crystal	symmetry	case	theory	remark	result
TlCdAsBr6	P312, No. 149	neutral Br self-interstitial, 27-atom host supercell	PBEsol	-	largest host-atom relaxation distance 3.144 angstrom
Hf5CuZn4	P4/mmm	(101) surface, 9.5 Å film	LDA	doubtful: it includes the strain energy of another functional's geometry	γ_surf 2.62 J/m²
LaPd2F8	C2/m, No. 12	Ni on the Pd site, 1 out of 6	HSE06	doubtful	net spin magnetic moment per cell 1 μ_B
SrPtGe	P2_13, No. 198	(001) face, 13.2-Å-thick slab	HISS	-	calculated VBM–CBM gap 0.00 eV